Computed values

Task: estimate the r²SCAN+rVV10 result for ThNa2Rb2S4 in C2/m.
Answer: n-type DOS effective mass 2.5 m_e, 300 K effective density of conduction-band states N_C 9.7e+19 cm^-3, splitting between the lowest and second-lowest conduction bands 0.65 eV, m_h* 3.2 m_e, density of states effective mass of holes 6.8 m_e and N_V (300 K) 4.5e+20 cm^-3

Task: estimate the r2SCAN meta-GGA result for SrSnF4 in P4/mmm.
Answer: n-type DOS effective mass 0.52 m_e, 300 K effective density of conduction-band states N_C 9.4e+18 cm^-3, splitting between the lowest and second-lowest conduction bands 2.88 eV, m_h* 2.6 m_e, density of states effective mass of holes 2.5 m_e and N_V (300 K) 1e+20 cm^-3